Simulation summary

At the r2SCAN+rVV10 level, aniline adsorbed on a free monolayer of MoS2, with one top S in 16 missing (coverage 0.72 per nm², intact) shows a shortest nonbonded C···S distance between adsorbate C and surface S of 3.36 Å.